Simulation summary

| crystal | space group | system | functional | remark | result |
|---|---|---|---|---|---|
| α-quartz SiO$_2$ | - | $\mathrm{H_{i}}$ diffusion, q = -1 | CCSD(T) embedded in RPA+ | this method missed its lab check | migration energy along the [0 0 1] direction 0.33 eV |
| 3R-CuGaO$_2$ | - | (01$\bar{1}$5) surface, top layer a half layer of Cu, then O, from the bulk band edges | HSE | - | E$_{vac}$ − E$_{CBM}$ 2.89 eV |
| palmierite-type Ba$_3$(PO$_4$)$_2$ | - | Ba-site vacancy, crystallographic site 6c, frac. coords. [0, 0, 0.21] | r²SCAN with HSE06 band edges | - | N$_{unpaired}$ (q = -1) 1; N$_{unpaired}$ (q = -2) 0.00 |
| Ba2CaAl2As4 | C2/m | C on As's site, site 4i at 0.21 0 0.18 | r²SCAN+rVV10 with HSE06 band edges | - | E(−/0) - E$_{VBM}$ 0.04 eV; E$_{CBM}$ - E(−/0) 0.80 eV |
| Al1 N1 Ti2 | R3m, no. 160 | neutral N-site vacancy, under nitrogen-rich conditions | r²SCAN | - | defect formation energy 4.96 eV |
| baddeleyite (ZrO$_2$) | - | C substitutional on O next to a Mg substitutional on Zr | HSE | - | metastable E(3+/4+) - E$_{VBM}$ 3.22 eV; metastable E$_{CBM}$ - E(3+/4+) 1.99 eV; metastable E(2+/3+) - E$_{VBM}$ 1.96 eV; metastable E$_{CBM}$ - E(2+/3+) 3.25 eV; metastable E(+/2+) - E$_{VBM}$ 3.59 eV; metastable E$_{CBM}$ - E(+/2+) 1.61 eV |
| CoPdSb2 | P-3m1 | (10-10) surface, ending in Sb over CoPd | r²SCAN | - | site-projected magnetic moment of the outermost Co atoms 0.71 μ_B |
| La6SiP4 | Cmcm | (001) surface, ending in La over P | r²SCAN+rVV10 | - | work function Φ 2.59 eV |
| Al3 Mn2 | P4$_1$32, no. 213 | dilute Au impurity | r²SCAN | it replaces Al | dissolution energy at saturation 0.62 eV; ΔV 3.8 Å³ per solute atom |
| O3 Sr1 Ti1 | Imma, no. 74 | Ti self-interstitial, in the growth limit that most favours this defect | r²SCAN with HSE06 band edges | further charges may be stable; By its imaginary polar vibration the perfect crystal would distort at 0 K, and these numbers are for the undistorted form | energy of formation for net charge +4 with the electron chemical potential at the VBM -8.35 eV; energy of formation for net charge +3 with the electron chemical potential at the VBM -5.71 eV |
| Cu1 La1 O1 Se1 | P4/nmm, no. 129 | O-site vacancy, in the growth limit that most favours this defect | r²SCAN with HSE06 band edges | further charges may be stable | defect formation enthalpy with the Fermi energy at midgap 2.70 eV |
| β-Si3N4 | P63/m | P on Si's site next to interstitial H | PBE0 | - | E(0/2+) - E$_{VBM}$ 2.68 eV; E(2−/0) - E$_{VBM}$ 4.70 eV |
| In$_{0.896}$Ga$_{0.104}$Se | P$\bar{6}$m2, no. 187 | substitutionally disordered alloy | r²SCAN+rVV10 | - | average volume per atom 28.9 Å^3/atom |
| Ag1 Al1 O2 | P6$_3$/mmc, no. 194 | (10$\bar{1}$0) surface, top layer AgO$_2$, then 2 Al, from the bulk band edges | HSE | - | VBM depth below vacuum 6.38 eV |
| Mg1 O3 Si1 | Pbca, no. 61 | Al substitutional on Si, crystallographic site 8c, frac. coords. [0.2, 0.03, 0.84] | HSE | - | E(−/0) - E$_{VBM}$ 1.37 eV; E$_{CBM}$ - E(−/0) 5.39 eV |
| Bi2 O7 Sr2 | Imma, no. 74 | neutral O-site vacancy, 8h site at (0, 0.09, 0.27), O-rich conditions | r²SCAN | - | defect formation energy without geometry optimisation 2.31 eV; net moment change 0.0 μ_B |
| Ge1 O3 Sr1 | P$\bar{1}$, no. 2 | Cl substitutional on O, 2i site at (0.42, 0.1, 0.84) | r²SCAN with HSE06 band edges | - | E(−/+) - E$_{VBM}$ 3.87 eV; E$_{CBM}$ - E(−/+) 1.38 eV |
| Hf1 O4 Zr1 | Pc, no. 7 | W substitutional on Hf next to an Y substitutional on Hf, ordered alloy | HSE | shallow levels aren't counted | highest stable charge state q$_{max}$ 1 e |
| 4H-SiC | - | Si-site vacancy next to interstitial F | HSE | v_Si–F_i can rearrange into a lower defect | net spin magnetic moment m$_s$ at defect charge -2 1 μ_B; net spin magnetic moment m$_s$ at defect charge -3 0 μ_B |
| kieserite-type ZnSeO$_4$·H$_2$O | - | (010) surface, top layer a half layer of Zn, then 2 O, from the bulk band edges | HSE | - | E$_{vac}$ − E$_{CBM}$ 4.40 eV |
| Al2 O4 Sr1 | P6$_3$, no. 173 | neutral O-site vacancy, O-rich growth conditions, 6c site at fractional coordinates (0.09, 0.37, 0.51) | r²SCAN | - | defect formation energy 6.38 eV |
| brannerite-type MgV$_2$O$_6$ | - | Al substitutional on Mg | r²SCAN with HSE06 band edges | further charges may be stable | N$_{unpaired}$ (q = +1) 0.00; N$_{unpaired}$ (q = 0) 1 |
| Br1 Cl3 Mn2 | C2/m, no. 12 | - | r²SCAN+U+rVV10 | - | M$_{tot}$ (monolayer) 10 μB per formula unit; layer thickness d (between outermost atomic centres) 3.33 Å; bulk layer spacing d 5.97 Å; closest atomic contact between neighboring layers 3.70 Å |
| Rb2SbBr6 | Fm-3m | (110) surface, ending in half a plane of Br over Rb2SbBr2 | r²SCAN+rVV10 | - | work function Φ 5.70 eV |
| In1 Rh2 Y2 | Immm, no. 71 | (011) surface, top layer a half layer of In, then Rh | r²SCAN | - | surface energy 1.39 J m-2 |
| C1 N3 Sc8 | R$\bar{3}$m, no. 166 | - | r²SCAN | - | calculated band gap 0.00 eV |
| La1 O4 P1 | P2$_1$/c, no. 14 | (010) surface, top layer O, then O and LaPO | r²SCAN | - | E − E$_{VBM}$ of occupied surface states 0.12 eV; offset of the empty surface band minimum below the bulk CBM 0.24 eV; tensile surface stress τ averaged over in-plane directions 1.8 N/m |
| Au1 Si3 Sr1 | I4mm, no. 107 | (100) surface, top layer Au1 Si3 Sr1, then Au1 Si3 Sr1 | r²SCAN | - | tensile surface stress τ averaged over in-plane directions 0.2 N/m |
| Ba1 O6 Pd1 Te1 | P312, no. 149 | K substitutional on Ba | r²SCAN with HSE06 band edges | further charges may be stable | ZPL (e⁻ capture at q = 0) 2.69 eV; Franck–Condon shift for electron capture at charge 0 0.54 eV; mean energy of the phonons coupled to electron capture by a center of charge 0 57 meV; lower-bound Huang-Rhys factor for capture of an electron by the defect with charge 0 9.4; classical barrier for nonradiative electron capture in the 0 charge state 2.16 eV; peak emission energy E$_{em}$ for electron capture at charge 0 (if radiative) 2.16 eV |
| AgInTe$_{0.5}$S$_{1.5}$ | I$\bar{4}$2d, no. 122 | substitutionally disordered alloy | HSE | - | calculated band gap 1.23 eV |
| K3 Na2 P3 Sn1 | Cmce, no. 64 | K-site vacancy, Wyckoff site 16g, x = 0.17, y = 0.23, z = 0.82 | r²SCAN+rVV10 with HSE06 band edges | further charges may be stable | ZPL (e⁻ capture at q = 0) 1.33 eV; Franck–Condon shift for electron capture at charge 0 0.33 eV; mean energy of the phonons coupled to electron capture by a center of charge 0 23 meV; lower-bound Huang-Rhys factor for capture of an electron by the defect with charge 0 13.9; classical barrier for nonradiative electron capture in the 0 charge state 0.78 eV; peak emission energy E$_{em}$ for electron capture at charge 0 (if radiative) 1.00 eV |
| MgAu2F8 | P21/c | S on F's site, site 4e at 0.43 0.7 0.28, in the growth that favours it most | r²SCAN with HSE06 band edges | - | defect formation enthalpy with the Fermi energy at midgap 5.26 eV |